Simulation summary

crystal; symmetry; system; theory; remark; magnetization M [μB/atom]
AlCrO2Cl2; Pmm2; -; r2SCAN+rVV10; -; 0.50
SnOs2MnSc2; P-3m1, no. 164; -; AM05; -; 0.49
MnRbSe2; I-4m2, no. 119; -; HSE06; -; 1.00
NbNiTe; P3m1, no. 156; in the unit cell of NiSbTe; rVV10; -; 0.31
MoTaS3Te; P3m1, no. 156; +2% biaxial (0001) strain at constant perpendicular cell length; rVV10; doubtful: two programs disagree under rVV10; 0.10
Ba2IrZnO6; Fm-3m; -1% biaxial strain in the (001) plane; PBEsol+SOC; not the ground state; 0.16
Cu2CoSrO4; P4/mmm, no. 123; -; r2SCAN; -; 0.31
CrMgCl6; R-3, no. 148; -; MS-PBEl; -; 0.25
Ba2OsBiO6; R-3; +1.5% uniaxial strain along [1-100], other dimensions held; rev-vdW-DF2; not the ground state; 0.30
ZnMnSe2; P-4m2, no. 115; -; LDA; -; 0.00
Ca2FeO3; Immm; -; PBEsol; -; 0.43
HfAl2Mn3; P4/mmm; +5.4% shear strain between [100] and [001]; LDA; -; 0.89